First-principles data

| Crystal | Space group | System | Functional | Result |
|---|---|---|---|---|
| BaSiTe3 | P-1, triclinic | - | DFT-PBEsol | calculated smallest direct gap 0.910 eV |
| Mg4IrCu2 | R-3m | (0001) surface, 14.1 Å film | TASK | electronic DOS in a window of about ±0.2 eV centered on the Fermi energy 0.496 states/eV per atom |